DFT results

- amorphous InGaZnO₄ (a-InGaZnO₄), O atom (neighbours In at 2.07 Å (which has 5 O), In at 2.14 Å (6 O), In at 2.17 Å (6 O)), defect-free, melt-quenched sample 8, broadened by 1 eV, energy scale aligned to the experimental peak of ZnO: r2SCAN with half a core hole (remark: such values missed their lab check; a learned potential made the glass) O K-edge absorption threshold (taken at a cross-section of 0.25 Mb) 531.01 eV, O K-edge XAS centroid (528–548 eV) 538.20 eV, O K-edge XAS peak position (1st of 2 peaks) 533.2 eV, O K-edge absorption peak energy (2nd of 2 peaks) 538.1 eV
- amorphous Si₃N₄ with 4.3×10¹⁴ cm⁻² NH₂ and 4.3×10¹⁴ cm⁻² NH, reaction RuO4 → RuO4* (in which the surface's Si-N bond parts) at a full inhibitor layer of acetylacetone (enol) (bound by Hacac + NH2* → C5H7O2* + NH3; 3.4 per nm²), 1.16 nm² slab cell, gas phase at 10 Pa: transition-state theory on r2SCAN+rVV10 (remark: not checked against measurements; from a constrained structure, not a true saddle; its edge-sharing tetrahedra may be unusually reactive; one patch of a glass that a learned potential made; the slab has a lower form; with estimated vibrations) lg(A/s⁻¹) for the forward reaction of the adsorbed reactant, T = 250 °C 12.3, base-10 logarithm of the unimolecular rate constant from the adsorbed state in s⁻¹ at 250 °C -14.6